With RPBE on r2SCAN geometries, we obtain for substitutional rhenium on an tantalum site in a-Ni50Ta50 (mean over sites) (remark: the same calculation in r2SCAN missed its lab check; a learned potential made the glass; only 2 sites gave a value; sites were chosen for an easy hop of the host's atom) an excess activation energy of vacancy-mediated hopping over Ta's own (hop barrier difference less vacancy binding) of 1.12 eV.
Calculations on substitutional palladium on an tantalum site in a-Ni50Ta50 (mean over sites) with RPBE on r2SCAN geometries (remark: the same calculation in r2SCAN missed its lab check; a learned potential made the glass; only 2 sites gave a value; sites were chosen for an easy hop of the host's atom) yield an excess activation energy of vacancy-mediated hopping over Ta's own (hop barrier difference less vacancy binding) of 0.30 eV.